First-principles data

Crystal; Method; Distance to the nearest Ir atom (at its lowest site) [Å]; Height above the clean surface's outermost atom (at its lowest site) [Å]; Bader charge (at its lowest site) [e]; Magnitude of its Hirshfeld spin moment (at its lowest site) [μB]
one adsorbed Rh atom on an Ir(110) substrate; DFT-PBEsol; 2.53; 1.29; 0.01; 0.00